Calculated properties

Within TASK, H interstitial near the amorphous La2O3/amorphous HfO2 interface (distance to interface 1 = 0.7 Å, in a-La2O3, CN(O) = 1 at q = +1, CN(Hf) = 1 and CN(La) = 2 at q = -1) (remark: one site in one model; shallow levels aren't counted; its depth differs with its charge) is found to have a stable charge with the Fermi level at the VBM of amorphous La2O3 of 1 e and a stable charge with the Fermi level at the CBM of amorphous La2O3 of -1 e.
Within TASK, an O vacancy with 2 N in place of 2 O beside it near the interface of amorphous La2O3 on amorphous SiO2 (1.8 Å into the amorphous La2O3 from interface 1) (remark: one site in one model; shallow levels aren't counted; involves a charge at which two N have bonded as N2 or its anion; the defect moves or rebonds away from this site; includes a wider rearrangement of the stack) is found to have a stable charge with the Fermi level at the VBM of amorphous La2O3 of 6 e and a stable charge with the Fermi level at the CBM of amorphous La2O3 of -2 e.